Simulation summary

formula, case, functional, remark, activation barrier for ferroelectric switching [meV per formula unit], "energy of the switched state relative to the initial state, with the dopant sites unchanged [meV per formula unit]", P_sp (half the switching charge along c) [μC/cm2]
"calcium-doped HfO2 in the polar Pca2_1 phase, Ca on 6.25% of cation sites with compensating V_O on 3.12% of O sites", "(111) film at 0% biaxial strain, one quasi-random Hf30Ca2O62 cell, uniform polarization reversal through the tetragonal structure", LDA, not checked against measurements; the tetragonal structure is distorted, 54.4, 39.0, 47.3